How well do first-principles methods describe pseudo-orthorhombic CaAl2Si2O8?

Density: calculated: r2SCAN 2.7 g/cm³ | measured: 2.7 g/cm³ (svyatoslavite, monoclinic)